## SiH2Cl2(ads) → SiH2Cl(ads) + Cl(ads) on Si-terminated PtSi(011), axes b < a < c, at an Pt precoverage of 17.7 nm⁻², 1.58 nm² cell
harmonic transition-state theory on rev-vdW-DF2 results
remark: this method missed its lab check on clean surfaces' barriers; the path may rise further; only an estimate, as no saddle converged; further bonds break past the saddle
log10 γ at 300 °C, γ = reaction probability per gas-surface collision: 0.0

## BN (F-43m), C on B's site next to C on B's site, charge -1, spin 1/2, about C1 symmetry, nucleus: B with 4 N at 1.47 to 1.58 Å, 2.86 Å from the atom with the most spin
HSE results
remark: this charge is never the stable one; in a test radical the isotropic part was over 25% off the all-electron value
smallest-magnitude principal value of the ¹¹B hyperfine tensor: -5.80 MHz
intermediate-magnitude principal value of A(¹¹B): -9.30 MHz
boron-11 HFC principal value (largest in magnitude): -11.7 MHz
core spin-polarisation contribution to the ¹¹B Fermi contact term: 0.17 MHz

## gaseous In(NMe2), name: (dimethylamido)indium
binary-encounter-Bethe (BEB) theory on G0W0 levels//ωB97X-D3(BJ) results
remark: not checked against measurements
electron energy at the peak of the ionisation cross section: 72 eV

## gas-phase reaction Si(CH3)3(N(CH3)2) + SiCl(OSiH3)3 → SiCl(CH3)3 + Si(OSiH3)3(N(CH3)2), second reactant: a molecular model of a chloride; surface modeled: silica
ωB97X-D3(BJ) results
ΔS of reaction at 1 bar and 298 K: -10.7 J/(mol K)

## H-covered Ge(001)-2×1, reaction Si3H8(g) + H* → SiH3* + Si2H6(g) (exchange with a surface group; the two bonds swap partners) at a surface Sn atom next to Ge, 2.56 nm² cell
ωB97M-V//r2SCAN+rVV10 with a CCSD(T) cluster correction results
remark: not checked against measurements
surface reaction barrier from the adsorbed reactant, E_act: 2.03 eV
apparent barrier referenced to separated reactants: 1.44 eV
reverse barrier from the adsorbed products: 2.29 eV
overall energy barrier including desorption (largest rise from any state to a later one): 2.03 eV

## non-crystalline Si2N2O with functional groups at areal densities of 1.7 nm⁻² (NH2), 3.4 nm⁻² (OH) and 3.4 nm⁻² (NH), etch step (*NH)(*O)SiF2 + HCl(g) → (*NH)SiClF2 + *OH (HCl breaking the Si-O back bond; once the site has reacted with 1 HF), at the Si that starts bonded to F at 1.58, F at 1.60, O at 1.62 and N at 1.68 Å, whose 1.62 Å bond breaks, 1.18 nm² cell
rev-vdW-DF2//r2SCAN+rVV10 results
remark: r2SCAN+rVV10 missed its lab check on barriers; a higher saddle may lie on the way; a proton is already shared or passed in the adsorbed state; its edge-sharing tetrahedra may be unusually reactive; one patch of a glass that a learned potential made; one site of one small amorphous model; the saddle covers only a later part of the step; the surface is metastable, as it has a lower form
E(TS) − E(adsorbed reactants): 1.79 eV

## the aqueous cleavage of the Si-O bond of SiF-O at a corner of the cube Si8O12, whose other corners bear H (a cluster model of SiO2) by HF2⁻, 3 further explicit waters, etchant at 1 mol/L, an alternative to the lowest path found, associative path
ωB97M-V/SMD//B3LYP-D4 results
remark: this method missed its lab check
activation free energy at 25 °C (largest rise from the reactants or any earlier minimum): 51.2 kJ/mol

## amorphous Ga-Zn-O with Ga:Zn = 1:5, O atom (of a hydroxyl; neighbours Ga at 1.84 Å (which has 4 O), Zn at 2.03 Å (4 O); H at 0.987 Å; 0.99 Å from the defect) at interstitial H (charge +1; as a hydroxyl; nearest metals Zn at 2.3 Å, Zn at 2.4 Å, Zn at 2.4 Å, Ga at 2.6 Å and Zn at 3.1 Å)
HSE06 ΔSCF on r2SCAN geometries results
remark: a learned potential made the glass; includes a lasting rearrangement of the glass; without the cell's charged background, about 0.2 eV higher per unit of positive charge
O 1s core-level shift (CLS) from the mean O binding energy in the pristine film: 1.20 eV

## Si0.5Ge0.5(100)-(2×1):Cl (one Cl per dimer atom), etch step (*Ge)(*Si)SiCl2 + HCl(g) → (*Ge)SiCl3 + *SiH (HCl breaking the Si-Si back bond; once the site has reacted with 1 HCl), 1.22 nm² cell
transition-state theory on r2SCAN+rVV10 results
remark: this method missed its lab check on barriers; includes the strain of a crowded layer; one random arrangement of the alloy; other bonds change too
log10 of the reaction rate per free site in s⁻¹ from the gas phase at 1 Torr and 25 °C: -22.0
log10 of the reaction rate per free site in s⁻¹ from the gas phase at 1 Torr and 250 °C: -11.5
log10 of the reaction rate per free site in s⁻¹ from the gas phase at 1 Torr and 600 °C: -5.7
log10(k/s⁻¹) for barrier crossing from the adsorbed state at 25 °C: -16.1
log10(k/s⁻¹) for barrier crossing from the adsorbed state at 250 °C: -4.6

## InGaZnO4 quenched into the amorphous state at 3 K ps⁻¹, O atom (bonded to 1 In, 1 Ga and 1 Zn; 3.48 Å from the defect) at an O vacancy with one H 3.6 Å away (charge -1; as H on metal; the missing O was bonded to 2 In and 1 Zn; the metals nearest to the vacant site are Zn at 1.4 Å, Ga at 1.5 Å, In at 2.4 Å, Zn at 2.9 Å and Zn at 3.5 Å)
HSE06 on r2SCAN geometries results
remark: such values missed their lab check; a learned potential made the glass; metals trap two of the electrons, and in HSE06 such forms are almost never as stable as charge +1
C_Q(¹⁷O): 5.47 MHz

## gaseous GeCl3(NC4H8), name: trichloro(pyrrolidino)germane
binary-encounter-Bethe (BEB) theory on G0W0 levels//ωB97X-D3(BJ) results
remark: not checked against measurements
total ionisation cross section σ_ion for 70 eV electrons: 25.9 Å²
total ionisation cross section σ_ion for 100 eV electrons: 25.0 Å²
total ionisation cross section σ_ion for 200 eV electrons: 19.4 Å²
total ionisation cross section σ_ion for 500 eV electrons: 11.2 Å²
total ionisation cross section σ_ion for 1000 eV electrons: 6.74 Å²

## diamond cubic Si (Fd-3m), Te on Si's site, neutral, 1e20 defects/cm³, 300 K, relaxation-time approximation
HSE06 (partly with r2SCAN force constants) + T-matrix and Boltzmann transport results
remark: the same calculation in r2SCAN missed its lab check; rough, as its electronic state depends on the k-points; the force constants are rough
frequency below which phonons contribute 50% of κL: 1.3 THz
phonon mean free path (MFP) at which cumulative κ reaches 50% of the total: 970 nm